β-Si3N4 (P63/m), As on N's site, 6h N site, neutral, As relaxed off the site, 1e20 defects/cm³ by HSE06 (partly with r2SCAN force constants) + T-matrix and Boltzmann transport (remark: the same calculation in r2SCAN missed its lab check; this method makes the pure crystal's conductivity far too high) -> mode-averaged phonon-defect scattering rate at 2 THz with only the interatomic force constants (IFCs) perturbed 0.46 ns⁻¹, mode-averaged phonon-defect scattering rate at 3 THz with only the interatomic force constants (IFCs) perturbed 6.6 ns⁻¹, mode-averaged phonon-defect scattering rate at 4 THz with only the interatomic force constants (IFCs) perturbed 12 ns⁻¹, mode-averaged phonon-defect scattering rate at 6 THz with only the interatomic force constants (IFCs) perturbed 110 ns⁻¹, mode-averaged phonon-defect scattering rate at 8 THz with only the interatomic force constants (IFCs) perturbed 130 ns⁻¹, mode-averaged phonon-defect scattering rate at 12 THz with only the interatomic force constants (IFCs) perturbed 110 ns⁻¹
amorphous InGaZnO4 of low density (5.24 g/cm³), O atom (bonded to 2 Ga at 1.76 to 1.79 Å), defect-free, quenched sample 3 by r2SCAN with semicore states (remark: such values missed their lab check; a learned potential made the glass) -> C_Q (e²qQ/h) of ¹⁷O -5.43 MHz
single Cu adatom on a 1-ML pseudomorphic Pd overlayer on Mo(110) by DFT (PBEsol) (remark: the same calculation in r2SCAN+rVV10 missed its lab check on metal adatoms; the added element's arrangement is assumed) -> energy change on adsorbing an isolated atom on the surface (negative if bound) -3.152 eV
Be-doped, O-deficient tetragonal ZrO2 (P42/nmc) with Be on 6.25% of cation sites and compensating vacancies on 3.12% of O sites, stress-free, one quasi-random Zr30Be2O62 cell by r2SCAN+rVV10 -> average Born effective charge of Be 2.01 e, average Born effective charge of Zr 5.34 e, average Born effective charge of O -2.65 e
the gas-phase dissociation SiOClBr → SiClBr + O by PBE0-D3(BJ)//ωB97X-D3(BJ) (remark: not checked against measurements) -> bond dissociation energy at 0 K 5.32 eV
bare RuAl(110), O atom (in CHO2; bonded to H and C) of reacted HCOOH (split into CHO2 (on Al and Ru) and H (on Ru)), coverage 1.00 per nm² by RPBE ΔSCF on r2SCAN+rVV10 geometries (remark: not checked against measurements; other products may be lower) -> oxygen 1s binding energy plus the work function of the adsorbate-free surface, relative to the 1s binding energy of oxygen bonded to hydrogen and carbon in HCOOH vapor -3.30 eV
amorphous In-Ga-O with In:Ga = 1:1, Ga atom (bonded to 5 O; 3.84 Å from the defect) at an O vacancy (charge +2; the missing O was bonded to 3 In and 1 Ga; nearest metals In at 2.2 Å, Ga at 2.3 Å, In at 2.5 Å, In at 2.6 Å and Ga at 3.8 Å) by DFT (r2SCAN) (remark: not checked against measurements; a learned potential made the glass; without the cell's charged background, about 0.2 eV higher per unit of positive charge; with the core hole its sign may differ) -> Ga 1s XPS binding energy shift (initial-state approximation) referenced to the mean of all Ga sites in the defect-free film 0.28 eV, Ga 1s binding energy shift in the initial-state approximation, relative to the same atom without the defect 0.25 eV
gas-phase dissociation SnCp⁺ → Sn⁺ + Cp by ωB97M-V//ωB97X-D3(BJ) (remark: not checked against measurements) -> dissociation energy at 0 K 4.27 eV
corundum (Al2O3), Al-vacancy-assisted migration of Al-site Zn, path: the lowest for long-range travel along one line, charge -4 by hybrid DFT (HSE06) (remark: the pair may not be bound; not checked against measurements) -> migration barrier 2.34 eV
oxidation by aqueous Cl2 of the Si–Si bond in silicon modeled as a Si(SiH3)F2–SiH3 cluster, 3 further explicit waters, etchant at 1 mol/L, an alternative to the lowest path found, one-step oxidation by ωB97M-V/C-PCM//B3LYP-D4 (remark: this method missed its lab check) -> largest free energy barrier at 25 °C measured from the reactants or any preceding minimum 76.8 kJ/mol
gaseous ZnMe(NHMe), name: methyl(methylamido)zinc by CCSD(T)//ωB97X-D3(BJ) (remark: not checked against measurements) -> vertical ionization potential 8.13 eV, adiabatic IP 7.94 eV
bare (110) face of NiAl, S atom (in OS; bonded to O, and to Ni and Al of the surface) of reacted SOCl2 (split into OS (on Al and Ni) and 2 × Cl (on Al and Ni)), coverage 1.08 per nm² by r2SCAN ΔSCF on r2SCAN+rVV10 geometries (remark: its lab check passed, but had no case like this; other products may be lower) -> S 2p3/2 core-electron binding energy (CEBE) from EF on a scale anchored to one measured line 162.60 eV
breakdown of CH3C(CH2)NC(CH2)N already adsorbed on Ni/Si-terminated NiSi(111) into CH3CCH2* and CH2C(N)N* by harmonic transition-state theory on r2SCAN+rVV10//rev-vdW-DF2 (remark: the same calculation in rev-vdW-DF2 missed its lab check on barriers) -> log10 k_fwd (s⁻¹) at 200 °C 1.0, log10 k_fwd (s⁻¹) at 300 °C 3.2, log10 k_fwd (s⁻¹) at 400 °C 4.8, log10(k_rev/s⁻¹) at 300 °C, per site at unit coverages -5.6
HfO2 + 25 at.% Ti (cation basis), orthorhombic Pbca, antipolar, stress-free, one quasi-random Hf24Ti8O64 cell by r2SCAN+rVV10 (remark: not checked against measurements) -> shortest edge length of the pseudo-cubic unit cell 4.914 angstrom, middle pseudocubic lattice parameter 4.987 angstrom, length of the longest pseudocubic cell edge 5.156 angstrom
butanal adsorbed on hydroxylated monoclinic HfO2(-111), with 2.3 terminal OH and 2.3 bridging OH per nm², coverage 0.76 per nm², intact by ωB97M-V//r2SCAN+rVV10 (remark: not checked against measurements; a bond of the surface opens) -> Ead (negative values indicate attraction to the surface) -1.57 eV
amorphous TiO2 surface bearing 4.1 OH groups per nm², reaction butanal → C4H7O* + H* (as an enolate), 1.46 nm² cell, gas at 10 Pa by transition-state theory on optB88-vdW//r2SCAN+rVV10 (remark: r2SCAN+rVV10 missed its lab check on sticking probabilities; a by-product's leaving isn't counted; one patch of a glass that a learned potential made; the product can fall back, so it assumes a further step that takes 1 s; with estimated vibrations) -> common logarithm of the net per-site reaction rate in s⁻¹ at 150 °C, competition from other reactions ignored -9.3, common logarithm of the net per-site reaction rate in s⁻¹ at 250 °C, competition from other reactions ignored -10.0, common logarithm of the net per-site reaction rate in s⁻¹ at 350 °C, competition from other reactions ignored -10.7, common logarithm of the net per-site reaction rate in s⁻¹ at 450 °C, competition from other reactions ignored -11.2